Q: What does PBEsol give for Mo5Pt4Mn (P4/mmm)?
A: The Hill-averaged shear modulus G_H is 149.0 GPa, the aggregate Young's modulus Y (VRH) is 383.0 GPa, the single-crystal elastic constant C11 is 576.6 GPa, the single-crystal elastic constant C12 is 101.3 GPa, the single-crystal elastic constant C13 is 213.9 GPa and the single-crystal elastic constant C33 is 459.5 GPa.

Task: estimate the rVV10 result for C6H8F4Hg2N2 (P-1).
Answer: Hill-averaged shear modulus G_H 8.85 GPa, aggregate Young's modulus Y (VRH) 24.06 GPa and ν_H 0.359

Task: estimate the PBEsol result for GaBN2 (R3m, #160).
Answer: Hill-averaged shear modulus G_H 129.3 GPa, aggregate Young's modulus Y (VRH) 330.3 GPa, single-crystal elastic constant C11 386.6 GPa, single-crystal elastic constant C12 182.8 GPa and single-crystal elastic constant C13 111.6 GPa

Task: estimate the PET-OMat-S (machine-learned potential) result for Ti6RuTeSe (P-62c, #190).
Answer: Hill-averaged shear modulus G_H 48.22 GPa, aggregate Young's modulus Y (VRH) 128.4 GPa, highest Γ-point phonon frequency of the simulation cell 301.0 cm^-1, total-energy difference E − E(ordered P-6) 22.41 meV per atom, ν_H 0.332 and longitudinal wave velocity of the polycrystalline aggregate 5.465 km s⁻¹

Q: What does SevenNet-l3i5 (machine-learned potential) give for Fe2Ag3Ge (P63/mmc, #194)?
A: The Hill-averaged shear modulus G_H is 15.15 GPa, the aggregate Young's modulus Y (VRH) is 42.38 GPa, the single-crystal elastic constant C11 is 81.26 GPa, the single-crystal elastic constant C12 is 67.99 GPa, the single-crystal elastic constant C13 is 49.20 GPa and the single-crystal elastic constant C33 is 138.5 GPa.

Task: estimate the PET-OMat-S (machine-learned potential) result for CuLi8 (I4/mmm, #139).
Answer: Hill-averaged shear modulus G_H 7.47 GPa, aggregate Young's modulus Y (VRH) 19.61 GPa, single-crystal elastic constant C11 29.61 GPa, single-crystal elastic constant C12 7.85 GPa, single-crystal elastic constant C13 14.99 GPa and single-crystal elastic constant C33 22.63 GPa

Q: What does MACE-MPA-0+D3(BJ) (machine-learned potential) give for ordered In0.125Ga0.375Al0.5P (R3m, #160)?
A: The Hill-averaged shear modulus G_H is 39.78 GPa, the aggregate Young's modulus Y (VRH) is 103.9 GPa, the single-crystal elastic constant C11 is 155.2 GPa, the single-crystal elastic constant C12 is 64.69 GPa, the single-crystal elastic constant C13 is 51.03 GPa and the single-crystal elastic constant C33 is 161.6 GPa.

Task: estimate the r2SCAN result for BaScAgTe3 (Cmcm, #63).
Answer: Hill-averaged shear modulus G_H 21.26 GPa, aggregate Young's modulus Y (VRH) 54.24 GPa, ν_H 0.276, longitudinal wave velocity of the polycrystalline aggregate 3.380 km s⁻¹ and transverse elastic wave velocity in the polycrystal 1.881 km s⁻¹